Compound & Space group & System & Method & Absorption edge at α = 10 μm⁻¹ [eV] & R at 589 nm [%] & Real refractive index (589 nm) & Extinction coefficient at 589 nm & Real refractive index (193 nm) & Extinction coefficient at 193 nm \\
\hline
Ba2HfS4 & #139 & - & HSE06 & 2.987 & 20.34 & 2.641 & 0.065 & 2.351 & 1.213 \\
Pb6SiO8 & F-43m & on the lattice of Sn6SiO8 & DD-r²SCANH & 4.370 & 14.54 & 2.233 & 0.000 & 2.301 & 2.074 \\
TlSb2O4Br & #123 & - & evGW0@r²SCAN & 3.010 & 19.73 & 2.599 & 0.000 & 2.737 & 1.901 \\
Rb2KIrO6 & #225 & - & HSE06 & 2.307 & 27.23 & 3.181 & 0.077 & 1.609 & 0.000 \\
InSb2O4Br & #123 & - & HSE06 & 3.750 & 17.07 & 2.408 & 0.000 & 2.936 & 2.000 \\
KYS2 & #164 & - & PBEsol & 3.042 & 19.76 & 2.600 & 0.000 & 1.988 & 1.815 \\
YSeCl & #216 & - & evGW@r²SCAN & 4.916 & 14.87 & 2.255 & 0.000 & 2.823 & 1.661 \\
Sr3La2O5Te & #123 & - & r2SCAN & 3.792 & 16.06 & 2.338 & 0.018 & 1.859 & 1.344 \\
CsNaMgSe2 & I-4m2 & - & AM05 & 3.334 & 16.76 & 2.386 & 0.001 & 1.851 & 1.609 \\
Na2TiTeO6 & #225 & - & mBEEF & 3.550 & 14.35 & 2.220 & 0.000 & 1.609 & 0.754 \\
AlSb2O4Br & P4/mmm & - & r²SCAN+D4 & 3.359 & 20.11 & 2.626 & 0.021 & 1.867 & 2.088 \\
NaAgF2 & #194 & - & TASK & 5.858 & 4.040 & 1.503 & 0.000 & 1.737 & 0.337 \\